Calculated properties

Compound & Symmetry & Theory & Result \\
\hline
Cr$_{2}$Ni$_{3}$Rh$_{3}$ & Pmmm, orthorhombic & r²SCAN & J$_{s}$ 0.24 T; electron spin polarisation at ε$_{F}$ 71 % \\
Sc$_{6}$Sb$_{2}$P & P-62m, hexagonal & r²SCAN & J$_{s}$ 0.12 T; electron spin polarisation at ε$_{F}$ 1 % \\
Li$_{8}$NpO$_{6}$ & R-3, rhombohedral & r²SCAN+U & J$_{s}$ 0.24 T \\
Li$_{2}$AgCrCl$_{6}$ & R3, rhombohedral & r²SCAN+U & J$_{s}$ 0.17 T \\
Ti$_{5}$Ir$_{4}$Ga & P4/mmm, tetragonal & r²SCAN & J$_{s}$ 0.026 T; electron spin polarisation at ε$_{F}$ -4 % \\
SrVO3 & P21/m & r²SCAN+U & J$_{s}$ 0.15 T \\
RbLiFeBr4 & I-4 & r²SCAN+U+rVV10 & J$_{s}$ 0.19 T \\
MnPd$_{6}$Pt & Fm-3m, cubic & r²SCAN & J$_{s}$ 0.65 T; electron spin polarisation at ε$_{F}$ -52 % \\